Calculated properties

H_O in a-GaSnO (Ga:Sn = 1:1), charge 0, with H bonded to Sn at 1.83 Å, Sn at 2.16 Å, and 2.76 Å from the nearest O by r2SCAN meta-GGA (remark: a learned potential made the glass) → q_Bader(H) -0.36 e
fifth transition state in the aqueous cleavage of the Si-N bond of Si(NH2)3-NHSiH3 (a cluster model of silicon nitride) by water (helped by H3PO4), 3 further explicit waters, etchant at 1 mol/L, associative path; at this point: Si-N breaks by ωB97M-V/SMD//B3LYP-D4 → Si–N(leaving group) Wiberg bond index 0.04, partial charge on the central Si from IAO population analysis 1.82 e, IAO partial charge of the leaving nitrogen atom -1.02 e
HfSiO4 (I41/amd), F on O's site next to La on Hf's site, charge -1, spin 1/2, about Cs symmetry, nucleus: Si with 3 O at 1.64 to 1.65 Å and 1 F at 1.85 Å, with the most spin by PBEsol on HSE06 geometries (remark: this charge is never the stable one; the isotropic part lacks core polarization) → isotropic part of the ²⁹Si hyperfine tensor -596 MHz, anisotropic ²⁹Si hyperfine constant b (A∥ = a + 2b) -34.5 MHz
H₃O⁺-promoted acid hydrolysis of the B–O bond of the B(OH)₂–OSi(OH)₃ cluster in water (model of borosilicate glass), 4 further explicit waters, etchant at 1 mol/L, associative path by r²SCAN-D4/SMD//B3LYP-D4 (remark: this method missed its lab check; probably too high, as the hydronium must stay beside the bond) → free energy of activation ΔG_act (25 °C, max. rise from reactants or any prior minimum) 56.6 kJ/mol, log10 k (Eyring, per bond, k in s⁻¹, 25 °C, 1 M etchant) 2.9
bond scission in Al(CH₃)₃* to give Al(CH₃)₂* and CH₃* on Al-terminated RuAl(100) with a pre-existing Cl adlayer of 5.6 atoms per nm², 1.07 nm² cell by r²SCAN+rVV10//rev-vdW-DF2 (remark: the same calculation in rev-vdW-DF2 missed its lab check on clean surfaces' barriers; the search may have missed a lower arrangement of the layer) → E_a from the adsorbed reactant 0.70 eV, reverse barrier referenced to the products adsorbed separately 0.72 eV, E_TS − E(gas-phase reactant) -1.51 eV, difference in gas-referenced transition-state energy between the covered and clean surfaces (covered − clean) -0.93 eV
the reaction Rh(acac)(CO)2* + O* → Rh(CO)2* + CH3C(O)2CHC(CH3)O* on Rh(211) precovered with 7.9 O per nm², 1.78 nm² cell, acac: acetylacetonate by r²SCAN+rVV10//rev-vdW-DF2 (remark: the same calculation in rev-vdW-DF2 missed its lab check on clean surfaces' barriers; the surface itself rearranges; the layer rearranges into a higher form than its reference, and a lower one may exist; the barrier may be too low, as DFT didn't follow the whole path; DFT didn't follow the whole path; the slab's lower magnetic state isn't used) → activation energy E_a (reference: reactants adsorbed separately) 1.04 eV
Al3Ti (I4/mmm), free-standing 1.83 nm thick (112) film, D022 structure, 8 atomic layers by r2SCAN meta-GGA (remark: magnetic here, unlike the bulk, perhaps spuriously) → optimized spacing between layers 1 and 2, counted from the top surface 2.280 Å, optimized spacing between layers 2 and 3, counted from the top surface 2.294 Å, optimized spacing between layers 3 and 4, counted from the top surface 2.283 Å
β-gallia (C2/m), Be–Mg defect pair (Be_Ga–Mg_Ga), charge -1, spin 1/2, on the Ga site with 4 O at a mean 1.84 Å and the Ga site with 6 O at a mean 2.00 Å, about C1 symmetry, nucleus: O with 1 Be at 1.66 Å and 2 Ga at 1.93 Å, 2.63 Å from the atom with the most spin by PBEsol on HSE06 geometries → isotropic part of the ¹⁷O hyperfine tensor -4.31 MHz, ¹⁷O anisotropic HFCC A_aniso (A∥ = A_iso + 2A_aniso) -14.3 MHz, oxygen-17 quadrupole coupling constant (QCC) 3.86 MHz, N↑ − N↓ in the atom's Voronoi cell 0.093 electrons
wurtzite GaN (P63mc), Al on Ga's site next to a vacancy of Ga, net spin 2 μB at charge -1 and 1 μB at charge -2 by DD-r²SCAN + one-dimensional multiphonon theory with HSE06 coupling (remark: from an extrapolated curve; other routes probably dominate; such values missed their lab check badly, and real capture can be far faster) → direct MPE hole capture cross section at 300 K (initial charge -2) 1.8e-22 cm²
a-GaZnO (Ga:Zn = 1:2), Ga atom (with a share of the trapped electrons; neighbours O at 1.87, 1.91 and 1.98 Å; nearest metal Zn at 2.37 Å; 2.91 Å from the defect) at interstitial H (charge -1; as a hydroxyl; nearest metals Zn at 2.3 Å, Zn at 2.4 Å, Zn at 2.4 Å, Zn at 2.7 Å and Ga at 2.9 Å) by r2SCAN meta-GGA (remark: such values missed their lab check; a learned potential made the glass; it may ionize in a larger cell; metals trap two of the electrons, and in HSE06 such forms are almost never as stable as charge +1; includes a lasting rearrangement of the glass) → ⁷¹Ga QCC (C_Q) 15.8 MHz, quadrupolar asymmetry parameter η_Q 0.71
polar orthorhombic (Pca21) HfO2 with Al on 9.38% of the cation sites and V on 9.38% of the cation sites, stress-free, one quasi-random Hf26Al3V3O64 cell by r²SCAN+rVV10 → average Bader charge of Al 2.59 e, average Bader charge of Hf 2.73 e, average Bader charge of V 2.36 e, average Bader charge of O -1.34 e
P21/c HfO₂ with 3.12% of the cations replaced by Y and 3.12% by P, stress-free, one quasi-random Hf30YPO64 cell by r²SCAN+rVV10 → average Bader charge of Y 2.24 e, average Bader charge of Hf 2.72 e, average Bader charge of P 3.86 e, average Bader charge of O -1.37 e
monoclinic zirconium oxide, N–Y defect pair (N_O–Y_Zr), charge +3, spin 1/2, on the O site with 3 Zr at a mean 2.09 Å, about C1 symmetry, nucleus: Y with 6 O at 2.16 to 2.35 Å, part of the defect, 3.63 Å from the atom with the most spin by HSE06 hybrid DFT → N↑ − N↓ in the atom's Voronoi cell 0.001 electrons
Ta2C (P-3m1), Pd on Ta's site by optB86b-vdW on r²SCAN geometries (remark: not checked against measurements) → dissolution energy of Pd with elemental bulk Pd and Ta as reference states 2.50 eV
surface reaction Ir(CH₂CHCH₂)₃_ads → Ir(CH₂CHCH₂)₂(CH₂CHCH)_ads + H_ads on Ir(111) with 5.0 × 10¹⁴ cm⁻² of preadsorbed O, 1.61 nm² cell by harmonic transition-state theory on r²SCAN+rVV10//rev-vdW-DF2 (remark: the same calculation in rev-vdW-DF2 missed its lab check on clean surfaces' barriers; the barrier may be far too high, as the top wasn't joined to the reactant; the barrier may be too low, as DFT didn't follow the whole path; any barrier to entering the layer is left out; no saddle, as the path falls straight to the products; may be too fast, as any rise to the separated fragments isn't counted) → log₁₀ of the reaction probability per gas-surface collision at 300 °C, without blocking by the layer 0.0
freestanding (010)-oriented antipolar Pbca Hf₀.₅Zr₀.₅O₂ thin film with a thickness of 6 cation layers, indexed on a 10.0 × 5.2 × 5.1 Å cell, Hf and Zr in alternate planes, with 2 H2O taken up on each face per 51 Å² cell by one-shot HSE06 on r²SCAN+rVV10 orbitals and geometries (remark: the same calculation in r2SCAN+rVV10 missed its lab check; the bare film is only metastable) → energy of adsorption on the initially bare film, per H₂O (negative when energetically favoured) -2.003 eV
titanium disilicide (Cmcm), He bound to the Si vacancy, the lowest of the inequivalent Si sites by r2SCAN meta-GGA (remark: not checked against measurements) → log₁₀ c_v for 50% He trapping at 100 °C (c_v in vacancies per host atom) -33.5, log₁₀ c_v for 50% He trapping at 400 °C (c_v in vacancies per host atom) -19.1, log₁₀ c_v for 50% He trapping at 800 °C (c_v in vacancies per host atom) -12.4
clean a-Al₂O₃, reaction AlCl3* + NH3(g) → AlCl3(NH3)* at a top Al atom (originally bonded to 3 O), 1.11 nm² cell by rev-vdW-DF2//r²SCAN+rVV10 (remark: not checked against measurements; a state may be metastable; one patch of a glass that a learned potential made) → reaction energy of the ligand uptake step -1.01 eV
diamond cubic elemental silicon (Fd3̄m), In–Se defect pair (In_Si–Se_Si), charge 0, spin 1/2, about C3v symmetry, nucleus: Si with 3 Si at 2.34 Å and 1 Se at 2.48 Å, with the most spin, mean of 3 alike by r²SCAN on HSE06 geometries (remark: probably depends on the cell's size; the isotropic part lacks core polarization) → isotropic part of the ²⁹Si hyperfine tensor -40.2 MHz, anisotropic ²⁹Si hyperfine constant b (A∥ = a + 2b) -13.3 MHz
α-quartz germanium oxide (P3₁21), substitutional Mg on the Ge site (Mg_Ge), charge +2, spin 2, about C1 symmetry, nucleus: Mg with 5 O at 2.00 to 2.24 Å, part of the defect, 3.42 Å from the atom with the most spin by PBEsol on HSE06 geometries (remark: a lower, rearranged state exists; the ground state is unsure; another electronic state than HSE06's; the isotropic part lacks core polarization) → isotropic part of the ²⁵Mg hyperfine tensor 2.06 MHz, anisotropic ²⁵Mg hyperfine coupling constant b (A∥ = a + 2b) 0.03 MHz
a-InZnO (In:Zn = 1:1), O atom (bonded to 4 In; to 3 In without the defect; 3.46 Å from the defect) at interstitial H (charge +1; as a hydroxyl; nearest metals Zn at 2.5 Å, Zn at 2.6 Å, Zn at 2.6 Å, In at 2.6 Å and In at 2.8 Å) by r2SCAN meta-GGA (remark: not checked against measurements; a learned potential made the glass; without the cell's charged background, about 0.2 eV higher per unit of positive charge; with the core hole its sign may differ) → O 1s binding energy shift without final-state effects, relative to the O average in the defect-free film 0.04 eV, change in the atom's initial-state O 1s binding energy on introducing the defect 0.17 eV
zinc-blende ZnS (F4̄3m), Ti at an interstitial site (Tiᵢ) by HSE06 hybrid DFT → nearest-neighbour distance d_NN of Ti (neighbour: S), charge +4 2.24 Å, nearest-neighbour distance d_NN of Ti (neighbour: S), charge +3 2.31 Å, nearest-neighbour distance d_NN of Ti (neighbour: S), charge +2 2.59 Å, nearest-neighbour distance d_NN of Ti (neighbour: Zn), charge +1 2.58 Å
interstitial H near the Si(001)/Si₄O₅N₂ interface, 0.0 Å into the amorphous Si4O5N2 from interface 1, bonded to 1 Si at charge +1, bonded to 1 Si at charge -1 by r2SCAN meta-GGA (remark: one site in one model; includes a wider rearrangement of the stack; its rebonding leaves an atom further out short of a bond; the same calculation in HSE06 missed its lab check) → trap energy E_T − E_V for the +1/0 transition, referenced to the Si valence band 0.10 eV
Si-terminated bare CoSi₂(111) surface (outermost trilayer Si-Co-Si), surface Co atom (bonded to 6 Si, and to O and W of the adsorbate; 0.5 Å below the adsorbate-free surface's top heavy atom) beside reacted WOCl4 (split into Cl2OW (on Co and Si), Cl (on Si) and Cl (on Co and Si)), coverage 0.91 per nm² by r²SCAN ΔSCF on r²SCAN+rVV10 geometries (remark: its lab check passed, but had no case like this; its calibration, in a metal, may not carry over; other products may be lower) → Co 2p3/2 core-level binding energy (CLBE, Fermi-level reference, aligned to one measured peak) 778.34 eV